Ta3Pd (Cmmm) by r²SCAN -> elastic constant (C44) 36.7 GPa, elastic constant (C55) 106 GPa, elastic constant (C66) 70.3 GPa
Zr3O3N2 (Cm) by r²SCAN -> elastic constant (C44) 108 GPa, elastic constant (C55) 81.9 GPa, elastic constant (C66) 32.0 GPa, elastic constant (C15) 6.3 GPa, elastic constant (C25) 2.8 GPa, elastic constant (C35) 0.7 GPa
Ca3Ni2Si4 (C2/m) by r²SCAN -> elastic constant (C46) -8.2 GPa
Ba2VS3F2 (Pnma) by r²SCAN -> elastic constant (C44) 22.8 GPa, elastic constant (C55) 22.2 GPa, elastic constant (C66) 29.3 GPa
cubic double perovskite Ba2YNbO6 by r²SCAN -> elastic constant (C11) 294 GPa, elastic constant (C12) 75.5 GPa, elastic constant (C44) 71.7 GPa
C12H10CoKN10 (C2/c) by r²SCAN+rVV10 -> elastic constant (C44) 15.2 GPa, elastic constant (C55) 10.2 GPa, elastic constant (C66) 6.4 GPa, elastic constant (C15) -5.4 GPa, elastic constant (C25) -0.1 GPa, elastic constant (C35) -5.9 GPa
ZnV3O8 (Iba2) by r²SCAN+U -> elastic constant (C11) 205 GPa, elastic constant (C12) 103 GPa, elastic constant (C13) 83.4 GPa, elastic constant (C22) 194 GPa, elastic constant (C23) 88.5 GPa, elastic constant (C33) 157 GPa
Sr6Ni5O15 (R32) by r²SCAN+U -> elastic constant (C11) 190 GPa, elastic constant (C12) 69.0 GPa, elastic constant (C13) 64.3 GPa, elastic constant (C33) 290 GPa, elastic constant (C44) 39.9 GPa, elastic constant (C14) -4.0 GPa